Hg5Zn2Se2Te5 (Cm), In-for-Hg substitution (site 5 of 5), substituted fraction x = 1/15
functional: rMS-RPBEl
remark: doubtful: it includes the strain energy of another functional's geometry
substitution energy: 0.12 eV

fcc copper, substitutional Sb atom, substituted fraction x = 1/27
functional: r²SCAN
remark: doubtful
substitution energy: 0.82 eV

Ta6Nb2CN3 (P2/m), Sb-for-Nb substitution, substituted fraction x = 1/4
functional: GGA-PBEsol
substitution energy: 3.83 eV

MgCd2HgTe4 (I-42m), Ga substituting for Hg, 1 in 4
functional: r²SCAN+D3(BJ)-ATM
remark: doubtful
substitution energy: 0.37 eV

rhombohedral cadmium metastannate, Be-for-Sn substitution, substituted fraction x = 1/8
functional: GGA-PBEsol
substitution energy: 3.25 eV

Ta3Nb2VC6 (P3m1), Sc-for-Ta substitution (site 2 of 3), substituted fraction x = 1/12
functional: HSE
remark: doubtful: the cells may differ in a second way, such as a distortion that only some of them made, so their differences needn't come from the stated change
substitution energy: -0.87 eV

Ni6AgS8 (R-3), Br substituting for S (next to 1 Ag and 3 Ni), 1 in 16
functional: PET-MAD-S 1.6 (machine-learned potential)
substitution energy: 0.21 eV

Ba2Zn2AsSbF2 (P4mm), Au-for-Zn substitution, substituted fraction x = 1/8
functional: GGA-PBEsol
substitution energy: 0.30 eV

RbKSb2S4 (C2), Sn-for-Sb substitution (site 2 of 2), substituted fraction x = 1/8
functional: GGA-PBEsol
substitution energy: 0.27 eV

AlSiCN (P3m1), vanadium-for-Si substitution, substituted fraction x = 1/18
functional: GGA-PBEsol
substitution energy: 2.26 eV

pentatitanium trisilicide (P63/mcm), Bi-for-Si substitution, substituted fraction x = 1/18
functional: r²SCAN+rVV10
substitution energy: 2.14 eV

c-indium oxide, As-for-In substitution (site 1 of 2), substituted fraction x = 1/16
functional: r²SCAN
substitution energy: 2.95 eV